{"formula": "Y3Rh2Ag", "sg": "P4/mmm", "case": "+0.75% biaxial strain in the (001) plane", "xc": "r2SCAN", "lowest q = 0 optical phonon frequency ν_opt (minus sign if imaginary) [1/cm]": 55.19}